DFT results

Crystal	Case	Method	Remark	Result
thermal ALD of CuAl2 on Al-terminated θ-CuAl2(001) from [Cu(iPr-amd)]2, then Al(CH3)3, then H2	doses: 10 Pa for 2 s then 100 Pa for 10 s then 100 Pa for 10 s, with 5 s purges, iPr-amd: N,N'-diisopropylacetamidinate	a mean-field microkinetic model on rev-vdW-DF2 (worse than guessing on published processes)	this model missed its lab check; the precursor already loosens a ligand as it lands; the model has no sink for the precursor's carbon, so any that stays limits growth; saturation is unsure, as dense layers rebuild the surface; no growth of CuAl2, with solid AlN favoured; that may be false, as this functional puts deposition too far uphill; not yet steady	net number of Al atoms deposited per unit area per cycle at 300 °C 0.074 atoms/nm²; net number of Cu atoms deposited per unit area per cycle at 300 °C 0.023 atoms/nm²
the reaction Mo((CH3)3CN)2(N(CH3)2)2(g) + 24 N2O(g) → Mo(s) + 12 CO2(g) + 15 H2(g) + 26 N2(g)	-	RPBE//rev-vdW-DF2	this method missed its lab check, putting depositions too far uphill	ΔE_elec of reaction -51.67 eV; thermodynamic driving force as ΔG of reaction at 200 °C, each gas at 1 bar -73.78 eV; thermodynamic driving force as ΔG of reaction at 300 °C, each gas at 1 bar -77.54 eV; thermodynamic driving force as ΔG of reaction at 400 °C, each gas at 1 bar -81.38 eV
corundum (alumina)	Ni on the Al site (NiAl), charge -1, 2 unpaired electrons, no free-carrier scattering, averaged over directions	r2SCAN + T-matrix and Boltzmann transport	this method missed its lab check on dopants that give free carriers; the defect's scattering is probably a little low; leaves out scattering by the defect's spin or reorientation	critical defect density n_c for a 10% loss of lattice thermal conductivity (LTC) at 300 K 6.1e+19 cm⁻³
outward diffusion of B at the Ta(110) surface	1.6 B atoms/nm², from its most stable site 2.15 to 4.3 Å deep to that up to 2.15 Å deep	rev-vdW-DF2	not checked against measurements	ZPE-uncorrected overall barrier 1.36 eV; ΔE_ZPE (transition state minus initial state) -0.04 eV; preexponential factor A at 300 °C 9e+12 s⁻¹
SiH4 on beta-Si3N4 (0001) having 6.0 NH2/nm² plus 6.0 NH/nm²	coverage 0.67 per nm², intact	ωB97M-V//r2SCAN+rVV10	not checked against measurements	adsorption energy (negative if bound) -0.27 eV
gaseous Sb(iPr)Cl2⁻	doublet, anion of: dichloro(isopropyl)antimony	ωB97X-D3(BJ)	-	Hirshfeld atomic charge of Sb 0.16 e; Hirshfeld (stockholder) charge of the propan-2-yl group -0.25 e; least positive Hirshfeld charge at a single Cl center -0.47 e; most positive stockholder (Hirshfeld) charge of any Cl atom -0.44 e; Hirshfeld spin on Sb 0.83; Hirshfeld spin population on the isopropyl ligand 0.07
neutral Na atom interacting with a neutral Rb atom in vacuum	lowest electronic state found, the interaction energy over the bare nuclei's repulsion	scalar-relativistic r2SCAN	not checked against measurements	screening function at an interatomic distance of 1.1 Å 0.0106; screening function at an interatomic distance of 1.2 Å 0.00828; screening function at an interatomic distance of 1.3 Å 0.00639; screening function at an interatomic distance of 1.4 Å 0.00487; screening function at an interatomic distance of 1.5 Å 0.00369; screening function at an interatomic distance of 1.6 Å 0.00278
underdense amorphous InGaZnO4 of density 5.24 g/cm³	O atom (bonded to 2 In and 1 Ga; 3.27 Å from the defect) at interstitial H (charge -1; as H on metal; nearest metals Zn at 1.7 Å, Zn at 1.8 Å, Ga at 3.3 Å, In at 3.5 Å and In at 3.6 Å)	r²SCAN	not checked against measurements; a learned potential made the glass; usually not the lowest form at this charge; includes a lasting rearrangement of the glass; without the cell's charged background, about 0.2 eV higher per unit of positive charge; with the core hole its sign may differ	initial-state O 1s binding energy relative to the average for oxygen in the defect-free film 0.16 eV; initial-state O 1s core-level binding energy shift relative to the same atom in the defect-free structure 0.39 eV